Task: estimate the r2SCAN result for the lanthanum silver carbide LaAgC (C2/m, No. 12).
Answer: abs. cross section per particle volume (small sphere in water, 400–700 nm) 28 μm²/μm³ and abs. cross section per particle volume (small sphere in water, 700–1350 nm) 8.0 μm²/μm³

Q: What does r2SCAN give for Hf4InSiC2 (P-6m2)?
A: The abs. cross section per particle volume (small sphere in water, 400–700 nm) is 16 μm²/μm³ and the abs. cross section per particle volume (small sphere in water, 700–1350 nm) is 5.4 μm²/μm³.

Task: estimate the r2SCAN result for the Ca-Nb-Ru compound CaNbRu (P4/nmm, No. 129).
Answer: abs. cross section per particle volume (small sphere in water, 400–700 nm) 13 μm²/μm³ and abs. cross section per particle volume (small sphere in water, 700–1350 nm) 5.8 μm²/μm³

Task: estimate the r2SCAN result for the magnesium platinum germanide Mg5Pt6Ge (Cmmm, No. 65).
Answer: abs. cross section per particle volume (small sphere in water, 400–700 nm) 18 μm²/μm³ and abs. cross section per particle volume (small sphere in water, 700–1350 nm) 5.0 μm²/μm³